crystal  symmetry  case  theory  remark  result  experiment
orthorhombic Y2ZrO5  Pnma, orthorhombic  -  DFT (r2SCAN)  -  volumetric mass density 6.15 g cm⁻³; decomposition energy ΔEd (compound minus competing phases) 30 meV atom⁻¹; cohesion energy 7.34 eV atom⁻¹  -
monoclinic Cu2SiSe3  Cc, monoclinic  -  DFT (r2SCAN)  -  volumetric mass density 5.25 g cm⁻³; decomposition energy ΔEd (compound minus competing phases) 19 meV atom⁻¹; cohesion energy 3.69 eV atom⁻¹  density = 5.15 g/cm³ (β, monoclinic)
orthorhombic ZrCu7Al5  Imm2, orthorhombic  -  r2SCAN, from the Fermi surface  -  average plasma frequency 4.49 eV  -
orthorhombic Sc2SiSe  Cmcm, orthorhombic  -  DFT (r2SCAN)  -  formation energy per atom -1.4 eV atom⁻¹  -
monoclinic La2(CN2)3  C2/c, monoclinic  -  hybrid DFT (HSE06)  -  calculated energy gap 4.0 eV  -
Mn2Ga2Ge  C2/m  (201) surface  DFT (r2SCAN)  -  γ_surf 1.0 J m-2  -
gold  -  (331) facet  RPBE  -  work function φ 4.9 eV  Au (Fm-3m): work function = 5.1 eV (photoelectric)
monoclinic Ca4Fe9O17  C2, monoclinic  -  hybrid DFT (HSE06)  the magnetic order is undecided  largest site-resolved magnetic moment 3.99 Bohr magnetons; volume magnetization μ0M 0.46 T  -